Simulation summary

Within r2SCAN meta-GGA, ScLuS2O6ClF (#6) is found to have an atomic volume of 16.3 Å3/atom.

AlSiCN (P3m1) was studied in HSE06 hybrid DFT, where its theoretical electronic band gap equals 4.51 eV.

TiBaP2O8 (#164) was studied in BEEF-vdW, where its theoretical electronic band gap equals 2.32 eV. Experimentally, TiBaP2O8 (phase not stated) has a band gap of 3.8 eV (298 K).

FeAg2Br4 (#65) was studied in PBEsol+SOC, where its mean density of states in a window of roughly ±0.4 eV centred on EF equals 0.463 states/eV per atom, its largest local magnetic moment (spin contribution) equals 3.477 μB and its highest atom-resolved orbital moment mL in absolute value equals 0.133 μB.